* hafnium disulphide (HfS₂), neutral V_{S} center in a sheet, calculated in a cell of 36 atoms: DFT-PBEsol height difference Δz between the highest and lowest atoms 3.477 angstrom, average nearest-neighbor outward relaxation at the defect site 0.559 angstrom, maximum host-atom displacement 0.640 angstrom
* monoclinic CaMgH₄ (space group P2₁/m), (100)-oriented surface, t_film = 5.8 Å: HSE06+D3(BJ) IP 6.40 eV
* monoclinic GaB₄P₅ (space group Cm), Se_{P} center (site 3 of 5), 1 out of 15: DFT-PBE cell length a 11.14 angstrom, lattice constant b 3.347 angstrom, lattice constant c 8.260 angstrom, mean dopant–neighbour distance over the 4 closest atoms 2.181 angstrom, volumetric strain based on volume per atom 1.388 %
* ZrCl3 (space group P63/mcm), Ti substituting for Zr, 1 in 6: DFT (LDA) DOS within ~0.4 eV of E_F 0.314 states/eV per atom, electron spin polarization in an energy window around E_F 25.69 %, net spin magnetisation per cell 0.676 μB, maximum atom-resolved spin moment 0.521 μB
* cubic carbon (C) (space group Fd3̄m), (111)-oriented surface, 10.3 Å thick hydrogen-passivated film: HSE06@PBE computed direct gap E_g,dir 3.454 eV; vs measured: bulk C (diamond, Fd-3m): smallest direct gap 7.4 eV (298 K)
* rhombohedral BiFe₂AlO₆ (space group R3), neutral Liᵢ center, calculated in a cell of 40 atoms: DFT-PBE maximum host-atom displacement 0.336 angstrom
* akimotoite (magnesium metasilicate) (space group R3̄), (112̄0)-oriented surface, t_film = 7.1 Å: DFT-r2SCAN E_surf 1.57 J m-2
* monoclinic Bi₃SbTe₆ (space group Cm), atomically thin sheet, 1 ML: HSE06@PBE IP 5.46 eV
* rhombohedral Al₇P₄As₃ (space group R3m), neutral V_{P} center (site 2 of 4), calculated in a cell of 42 atoms: PBEsol+D3(BJ) (remark: doubtful) net spin magnetisation per cell 0.333 μB, maximum atom-resolved spin moment 0.026 μB
* GeSiO4 (space group P21): DFT (LDA) computed band-gap energy 3.70 eV
* beta-nickel monoaluminide, neutral V_{Al} center, calculated in a cell of 32 atoms: DFT-PBEsol average nearest-neighbor outward relaxation at the defect site -0.012 angstrom, maximum host-atom displacement 0.030 angstrom
* rhombohedral InGaSeTe (space group R3m): MACE-MPA-0+D3(BJ) (machine-learned potential) mean atomic volume 28.9 Å³ per atom
* FeMoPSb (space group Pm): WC DOS within ~0.4 eV of E_F 0.827 states/eV per atom, electron spin polarization in an energy window around E_F -20.24 %, maximum atom-resolved spin moment 0.968 μB
* MnNiTi2O6 (space group R3), neutral Ni-on-Mn antisite, 40-atom cell: DFT-PBE net spin magnetisation per cell 9.001 μB, maximum atom-resolved spin moment 4.225 μB
* cubic TaRuSb (space group F4̄3m), neutral Sb_{Ta} center, vs. pure elements, 24 atoms/cell: DFT-PBEsol formation energy E_f 1.28 eV
* SnGe3 (space group R3m), (11-20) surface, 6.3 Å film, hydrogen-capped: SevenNet-l3i5 (machine-learned potential) surface formation energy with respect to the bulk and H₂ molecules 0.536 J m-2